DFT results

compound  space group  case  functional  remark  result
Ta_4/m-HfO<sub>2</sub>(-111) (clean surface)  -  lowest form found, unreacted with the surface  PBEsol  the same calculation in r2SCAN+rVV10 missed its lab check  energy per atom above the bulk-metal reference 2.55 eV; average binding energy per atom of the supported cluster, free-atom reference (positive = bound) 6.39 eV
ruthenium monoaluminide  Pm-3m, no. 221  random substitution of aluminum by molybdenum, 2.8 per 100 lattice sites, or 6% of the Al sites, atoms at rest, averaged over directions  LDA + Kubo-Greenwood on PBEsol geometries  not checked against measurements  residual resistivity ρ<sub>0</sub> 14.9 micro-ohm cm; residual electrical resistivity normalized by defect concentration 5.3 μΩ cm per % of sites
β-Si<sub>3</sub>N<sub>4</sub>(0001) terminated with 6.0 NH<sub>2</sub> and 6.0 NH groups per nm²  -  reaction N-SiH2I* + H → N-SiH2* + HI (ligand's removal by a hydrogen atom; following N-H* + SiH2I2 → N-SiH2I* + HI; the grafted Si is bonded to one NH of the surface), 1.50 nm² cell  RPBE//r²SCAN+rVV10  not checked against measurements  overall reaction energy ΔE (isolated reactants → isolated products) -0.08 eV; reaction energy ΔE from non-interacting reactants to adsorbed products, desorption not included 0.00 eV; gaseous product desorption energy -0.08 eV
Si4O5N2 on Si(001)  -  Si dangling bond (backed by three Si, a model of the Pb1 centre) near the interface, 1.1 Å into the Si from interface 2  HSE06  one site in one model; this method missed its lab check  isotropic Si-29 hyperfine coupling constant of the atom with the largest spin density, charge state 0 -356.7 MHz
the gas-phase abstraction SiH2I2 + SiH3 → SiH2I + SiH3I  -  -  transition-state theory with Eckart tunneling on PW6B95-D3(BJ)//ωB97X-D3(BJ)  -  log10 k at 100 °C (high-pressure limit, k in cm³ molecule⁻¹ s⁻¹) -15.1; log10 k at 200 °C (high-pressure limit, k in cm³ molecule⁻¹ s⁻¹) -14.8; log10 k at 300 °C (high-pressure limit, k in cm³ molecule⁻¹ s⁻¹) -14.5; log10 k at 400 °C (high-pressure limit, k in cm³ molecule⁻¹ s⁻¹) -14.3
gas-phase MoO<sub>2</sub>Cl<sub>2</sub> + NH<sub>3</sub> → Mo(NH<sub>2</sub>O)(OH)Cl<sub>2</sub> addition intermediate  -  singlet, whose only reacting bonds are the old H-N and the new N-O  PBE0-D3(BJ)//ωB97X-D3(BJ)  not checked against measurements  enthalpy relative to the separated reactants at 298 K 249.6 kJ mol⁻¹
silicon-rich a-SiN:H ([H] = 13 at.%, cell composition Si<sub>52</sub>N<sub>56</sub>H<sub>16</sub>)  -  reaction Si-Si + H2O → Si-OH + H-Si of one molecule with one Si-Si bond, at one 2.34 Å bond picked as typical, with the attacked Si bonded to 3 N and 1 Si, and the leaving Si to 2 N and 2 Si at angles of 98°, 118° and 121° to the bond  rev-vdW-DF2 on r²SCAN+rVV10 geometries  not checked against measurements; the glass is a bond-switching model  insertion energy of the intact molecule from the gas phase to a site beside the bond in the empty glass 0.71 eV
the gas-phase abstraction GeH4 + H → GeH3 + H2  -  -  transition-state theory with Eckart tunneling on r²SCAN-D4//ωB97X-D3(BJ)  -  log10 k at 100 °C (high-pressure limit, k in cm³ molecule⁻¹ s⁻¹) -8.8; log10 k at 200 °C (high-pressure limit, k in cm³ molecule⁻¹ s⁻¹) -8.9; log10 k at 300 °C (high-pressure limit, k in cm³ molecule⁻¹ s⁻¹) -8.9; log10 k at 400 °C (high-pressure limit, k in cm³ molecule⁻¹ s⁻¹) -9.0
rocksalt magnesium monoxide  -  H<sub>O</sub> defect, charge +1, no free-carrier scattering, 1e20 defects/cm³  HSE06 (partly with r²SCAN force constants) + T-matrix and Boltzmann transport  the same calculation in r2SCAN missed its lab check on dopants that give free carriers  κ<sub>L</sub> (300 K, defect mass perturbation only) 54.2 W m-1 K-1
clean Co(0001)  -  O atom (in Cl2MoO; bonded to Mo, and to 2 Co of the surface) of the adsorbed product of the step MoO2Cl2 → MoOCl2* + O*, coverage 1.19 per nm²  RPBE ΔSCF on r²SCAN+rVV10 geometries  its lab check passed, but had no case like this; the product may have lower forms  E<sub>B</sub>(O 1s) (E<sub>F</sub> = 0, calibrated to one experimental line) 530.67 eV
vapor-phase NH<sub>3</sub> addition to OsO<sub>4</sub> producing OsO<sub>2</sub>(NH<sub>2</sub>O)(OH)  -  -  CCSD(T)//ωB97X-D3(BJ)  not checked against measurements; its basis overbinds saddles with such heavy atoms, so the barrier is probably too low  enthalpy barrier at 298 K with respect to the free reactants on the singlet potential energy surface 163.1 kJ mol⁻¹
gas-phase reaction Mo(CO)5(SMe2) → Mo(CO)4(SMe2) + CO  -  -  PBE0-D3(BJ)  -  reactant Mo-C distance to the leaving group 2.047 Å; total Wiberg-Mayer bond index to the leaving ligand 0.81; relaxed stretching force constant of the bond being broken 202 N/m; net charge on the dissociating ligand in the undissociated reactant from Bader analysis -0.25 e; electronic dissociation energy with fragments kept at their geometries in the reactant 187 kJ mol⁻¹
reaction Al(CH2CHCH2)(N(CH3)2)2* → Al(CH2CHCH2)(N(CH3)2)* + N(CH3)2* on Al/Co-terminated CoAl(110)  -  -  optB88-vdW//rev-vdW-DF2  the same calculation in rev-vdW-DF2 missed its lab check; the program warned about an electronic state  energy barrier for the surface reaction from the adsorbed initial state 0.67 eV
4H-carborundum  -  B<sub>C</sub>-V<sub>C</sub> pair, in its lowest form at each charge  HSE06  not checked against measurements  P<sub>min</sub> (q = +1, E<sub>F</sub> at VBM), lowest principal value of the elastic dipole tensor P<sub>ij</sub> (P > 0 for expansion) 4.0 eV; intermediate principal value of the elastic dipole tensor (positive = expansive) for charge state +1, Fermi level at the VBM 5.3 eV; maximum principal elastic dipole, charge +1, E<sub>F</sub> − E<sub>VBM</sub> = 0 (positive for expansion) 8.6 eV
the gas-phase dissociation InCl2(NHtBu)⁻ → InCl2 + NHtBu⁻  -  -  ωB97M-V//ωB97X-D3(BJ)  not checked against measurements  D(0 K) 3.78 eV
polar Pca2₁ ZrO<sub>2</sub> containing Ga on 6.25% of cation sites together with compensating O-site vacancies on 1.56% of O sites  -  (111) film at 0% biaxial strain, one quasi-random Zr30Ga2O63 cell, single domain, axis 1 the long one and 3 along the polarization as counted from fluorite  r²SCAN+rVV10  not checked against measurements  stiffness matrix element C11 321 GPa; stiffness matrix element C22 379 GPa; stiffness matrix element C33 387 GPa; stiffness matrix element C23 130 GPa; stiffness matrix element C13 102 GPa; stiffness matrix element C12 128 GPa
amorphous In-Ga-Zn oxide (In:Ga:Zn = 4:1:1)  -  O atom (bonded to 3 In; 3.77 Å from the defect) at an O vacancy holding two H (charge +2; as one H on metal and a hydroxyl; the missing O was bonded to 4 In; nearest metals In at 2.1 Å, In at 2.2 Å, In at 2.3 Å, In at 2.7 Å and In at 3.6 Å)  r²SCAN  not checked against measurements; a learned potential made the glass; includes a lasting rearrangement of the glass; without the cell's charged background, about 0.2 eV higher per unit of positive charge; with the core hole its sign may differ  initial-state ΔBE(O 1s) vs. the O mean in the defect-free film -0.50 eV; initial-state oxygen 1s core-electron binding energy minus that of the same atom without the defect 0.11 eV
silanol-terminated SiO<sub>2</sub> (α-cristobalite, (101) face) with 4.9 single ≡Si–OH sites per nm²  -  C atom (bonded to 3 H and 2 Al) of intact adsorbed Al2Me6, coverage 0.61 per nm²  r²SCAN on r²SCAN+rVV10 geometries  partly dissociated, with a bond stretched by over 18%  ground-state Bader charge of C -0.70 e; Bader charge on core-ionised C, counting the hole's positive charge -1.44 e; ΔN<sub>Bader</sub> of the adsorbate (core-hole state minus ground state, overestimates charge transfer) 0.06
reaction Rh(acac)(CO)2* → Rh(CH3C(O)CC(CH3)O)(CO)2* + H* on Al/Rh-terminated RhAl(110)  -  acac: acetylacetonate  RPBE//rev-vdW-DF2  this method puts whole depositions too far uphill  energy change of the surface reaction, each species adsorbed on its own -0.67 eV
wurtzite gallium mononitride  -  Sb<sub>Ga</sub> defect, in its lowest form at each charge  DD-r²SCAN  not checked against measurements  (2+/+) thermodynamic transition level above the valence band edge 2.81 eV; pressure coefficient of the energy separation from the VBM up to the (+2/+1) level 12 meV/GPa; pressure dependence of the (+2/+1) level depth below E<sub>C</sub>, d(E<sub>C</sub> − E<sub>T</sub>)/dP 25 meV/GPa
O diffusion along the (11-21)[1-100] symmetric tilt grain boundary in hcp Ru  -  -  RPBE  the same calculation in r2SCAN missed its lab check  substitutional O energy relative to the most stable O site there 0.00 eV; relative energy of interstitial O, referenced to the most stable O state there 0.01 eV
ZrO<sub>2</sub> in the tetragonal P42/nmc structure with Ca replacing 3.12% of the cations, charge-balanced by vacancies on 1.56% of the O sites  -  clamped to the polar phase's (001) plane at -3% biaxial strain, in its own lowest orientation, one quasi-random Zr31CaO63 cell  PBEsol  the same calculation in r2SCAN+rVV10 missed its lab check  relative energy with respect to the ferroelectric Pca2_1 film -19.2 meV per formula unit
the first transition state in the aqueous cleavage of the Ge-O bond of Ge(OH)2F-OGe(OH)3 (a cluster model of GeO2) by H3PO4  -  3 further explicit waters, etchant at 1 mol/L, associative path; at this point: Ge-O forms  B3LYP-D4/C-PCM  -  Ge–O(leaving group) distance 1.752 Å; unsigned wavenumber of the imaginary mode 51 1/cm; length of the forming Ge–O bond 2.779 Å; angle θ between the incipient bond and the bond to the leaving group (LG) 82 deg
gaseous PtF  -  -  PBE0-D3(BJ)  -  Pt-L bond length (L bound through F) 1.880 Å; intrinsic atomic orbital (IAO) charge of the central Pt atom 0.55 e; q<sub>Bader</sub>(Pt), central atom 0.57 e